Crystal	Symmetry	Method	Result
K2Ta2WO9	P3	at 0 K, r²SCAN	largest linear electro-optic coefficient at constant strain 16.12 pm/V; max. n³r^S/ε (ε parallel to the field) 3.23 pm/V; clamped Pockels figure of merit n³r maximised over direction 166.5 pm/V
monoclinic Li2AuPS4	No. 5	at 0 K, r²SCAN	largest linear electro-optic coefficient at constant strain 7.54 pm/V; clamped Pockels figure of merit n³r maximised over direction 86.1 pm/V; max. n³r^S/ε (ε parallel to the field) 9.93 pm/V
WTeO5	P21	at 0 K, r²SCAN+rVV10	largest linear electro-optic coefficient at constant strain 14.73 pm/V; maximum clamped electro-optic figure of merit n³r 158.1 pm/V; best-direction ratio of clamped n³r to the dielectric constant along the field 9.37 pm/V
monoclinic AgZnNb3O9	No. 9	at 0 K, r²SCAN	largest linear electro-optic coefficient at constant strain 40.63 pm/V; clamped Pockels figure of merit n³r maximised over direction 503.6 pm/V; max. n³r^S/ε (ε parallel to the field) 8.31 pm/V
rhombohedral rubidium germanium tribromide	No. 161	at 0 K, r²SCAN	largest linear electro-optic coefficient at constant strain 39.69 pm/V; maximum clamped electro-optic figure of merit n³r 323.6 pm/V; best-direction ratio of clamped n³r to the dielectric constant along the field 29.33 pm/V
SrZnSiSe4	Ama2	at 0 K, r²SCAN	largest linear electro-optic coefficient at constant strain 2.56 pm/V; maximum clamped electro-optic figure of merit n³r 31.5 pm/V; best-direction ratio of clamped n³r to the dielectric constant along the field 3.66 pm/V
trigonal CsGeIO6	No. 149	at 0 K, r²SCAN	largest linear electro-optic coefficient at constant strain 0.70 pm/V; max. n³r^S/ε (ε parallel to the field) 0.46 pm/V; clamped Pockels figure of merit n³r maximised over direction 3.8 pm/V
rhombohedral Cs2Nb3ReO12	No. 146	at 0 K, r²SCAN	largest linear electro-optic coefficient at constant strain 41.41 pm/V; clamped Pockels figure of merit n³r maximised over direction 432.6 pm/V; max. n³r^S/ε (ε parallel to the field) 8.83 pm/V
tetragonal Cd2PI	No. 122	at 0 K, r²SCAN+rVV10	largest linear electro-optic coefficient at constant strain 10.28 pm/V; clamped Pockels figure of merit n³r maximised over direction 161.5 pm/V; max. n³r^S/ε (ε parallel to the field) 14.61 pm/V
monoclinic Cs2TeSeS	No. 8	at 0 K, r²SCAN	largest linear electro-optic coefficient at constant strain 29.39 pm/V; maximum clamped electro-optic figure of merit n³r 356.4 pm/V; max. n³r^S/ε (ε parallel to the field) 35.63 pm/V
monoclinic rubidium iodate	No. 9	at 0 K, r²SCAN	largest linear electro-optic coefficient at constant strain 9.41 pm/V; clamped Pockels figure of merit n³r maximised over direction 47.2 pm/V; max. n³r^S/ε (ε parallel to the field) 8.46 pm/V
PbTiGeO5	C2/c	at 0 K, r²SCAN	largest linear electro-optic coefficient at constant strain 82.23 pm/V; clamped Pockels figure of merit n³r maximised over direction 1057.0 pm/V; max. n³r^S/ε (ε parallel to the field) 10.41 pm/V
monoclinic KLaSiS4	No. 4	at 0 K, r²SCAN+rVV10	largest linear electro-optic coefficient at constant strain 2.35 pm/V; clamped Pockels figure of merit n³r maximised over direction 24.0 pm/V; max. n³r^S/ε (ε parallel to the field) 1.51 pm/V
orthorhombic Cs2GeI3Cl	No. 36	at 0 K, r²SCAN+rVV10	largest linear electro-optic coefficient at constant strain 35.10 pm/V; clamped Pockels figure of merit n³r maximised over direction 291.7 pm/V; max. n³r^S/ε (ε parallel to the field) 30.45 pm/V
monoclinic Zn4Sb2S7	No. 8	at 0 K, r²SCAN+rVV10	largest linear electro-optic coefficient at constant strain 37.60 pm/V; clamped Pockels figure of merit n³r maximised over direction 849.9 pm/V; max. n³r^S/ε (ε parallel to the field) 34.68 pm/V
Li3AgNb4O12	R3	at 0 K, r²SCAN+rVV10	largest linear electro-optic coefficient at constant strain 54.36 pm/V; clamped Pockels figure of merit n³r maximised over direction 699.1 pm/V; max. n³r^S/ε (ε parallel to the field) 10.30 pm/V
orthorhombic niobium oxide trichloride	No. 33	at 0 K, r²SCAN	largest linear electro-optic coefficient at constant strain 36.54 pm/V; maximum clamped electro-optic figure of merit n³r 279.4 pm/V; best-direction ratio of clamped n³r to the dielectric constant along the field 24.84 pm/V
rhombohedral YWN3	No. 161	at 0 K, r²SCAN	largest linear electro-optic coefficient at constant strain 16.64 pm/V; maximum clamped electro-optic figure of merit n³r 546.2 pm/V; best-direction ratio of clamped n³r to the dielectric constant along the field 15.11 pm/V
LiAs2PO7	P21	at 0 K, r²SCAN	largest linear electro-optic coefficient at constant strain 11.90 pm/V; clamped Pockels figure of merit n³r maximised over direction 58.5 pm/V; max. n³r^S/ε (ε parallel to the field) 7.00 pm/V
Ag2TaNbO6	C2/m	at 0 K, the Pockels tensor	largest linear electro-optic coefficient at constant strain 0.00 pm/V; max. n³r^S/ε (ε parallel to the field) 0.00 pm/V; clamped Pockels figure of merit n³r maximised over direction 0.0 pm/V
triclinic Cd5Ti7SnO20	No. 1	at 0 K, r²SCAN	largest linear electro-optic coefficient at constant strain 33.78 pm/V; maximum clamped electro-optic figure of merit n³r 468.0 pm/V; best-direction ratio of clamped n³r to the dielectric constant along the field 8.10 pm/V
rhombohedral calcium titanium trioxide	No. 161	at 0 K, r²SCAN	largest linear electro-optic coefficient at constant strain 34.69 pm/V; clamped Pockels figure of merit n³r maximised over direction 383.4 pm/V; max. n³r^S/ε (ε parallel to the field) 8.89 pm/V
K2TeSe2	Imm2	at 0 K, r²SCAN	largest linear electro-optic coefficient at constant strain 83.19 pm/V; clamped Pockels figure of merit n³r maximised over direction 2513.8 pm/V; max. n³r^S/ε (ε parallel to the field) 70.49 pm/V
hexagonal barium dibromide	-	at 0 K, r²SCAN+rVV10	largest linear electro-optic coefficient at constant strain 0.41 pm/V; clamped Pockels figure of merit n³r maximised over direction 2.7 pm/V; max. n³r^S/ε (ε parallel to the field) 0.29 pm/V
hexagonal cadmium hydroxide bromide	No. 186	at 0 K, r²SCAN	largest linear electro-optic coefficient at constant strain 8.31 pm/V; maximum clamped electro-optic figure of merit n³r 56.5 pm/V; max. n³r^S/ε (ε parallel to the field) 8.73 pm/V
tetragonal ZnInGaTe4	No. 82	at 0 K, r²SCAN+rVV10	largest linear electro-optic coefficient at constant strain 5.84 pm/V; maximum clamped electro-optic figure of merit n³r 151.2 pm/V; best-direction ratio of clamped n³r to the dielectric constant along the field 13.20 pm/V
ThZr(CN2)N2	R3m	at 0 K, r²SCAN	largest linear electro-optic coefficient at constant strain 12.14 pm/V; clamped Pockels figure of merit n³r maximised over direction 215.2 pm/V; max. n³r^S/ε (ε parallel to the field) 11.03 pm/V
monoclinic Zn4N2BrCl	No. 4	at 0 K, r²SCAN	largest linear electro-optic coefficient at constant strain 6.98 pm/V; clamped Pockels figure of merit n³r maximised over direction 70.7 pm/V; max. n³r^S/ε (ε parallel to the field) 2.38 pm/V
orthorhombic disodium metasilicate	No. 36	at 0 K, r²SCAN	largest linear electro-optic coefficient at constant strain 0.40 pm/V; clamped Pockels figure of merit n³r maximised over direction 1.4 pm/V; max. n³r^S/ε (ε parallel to the field) 0.23 pm/V
orthorhombic LaTiTaO6	No. 33	at 0 K, r²SCAN	largest linear electro-optic coefficient at constant strain 16.70 pm/V; clamped Pockels figure of merit n³r maximised over direction 223.4 pm/V; max. n³r^S/ε (ε parallel to the field) 2.01 pm/V
triclinic calcium arsenate fluoride	No. 2	at 0 K, the Pockels tensor	largest linear electro-optic coefficient at constant strain 0.00 pm/V; best-direction ratio of clamped n³r to the dielectric constant along the field 0.00 pm/V; maximum clamped electro-optic figure of merit n³r 0.00 pm/V
LiZnP	F-43m	at 0 K, r²SCAN	largest linear electro-optic coefficient at constant strain 4.39 pm/V; maximum clamped electro-optic figure of merit n³r 114.0 pm/V; best-direction ratio of clamped n³r to the dielectric constant along the field 8.01 pm/V